WC gives Rb2TlAs (#38) a calculated minimum direct band gap of 0.318 eV.

HSE06+D3 gives Xe (#229) (at 1.5 GPa) a calculated minimum direct band gap of 7.476 eV and a median of the energy distribution of optical transitions of 11.23 eV. Measurements on Xe (solid, Fm-3m) at ambient pressure find a band gap of 9.3 eV (55 K).

DD-r²SCANH gives La2Se2HF (#187) a calculated minimum direct band gap of 3.355 eV.

PBE0-1/3 predicts that C36H30S6 (P-1) has a calculated minimum direct band gap of 2.823 eV.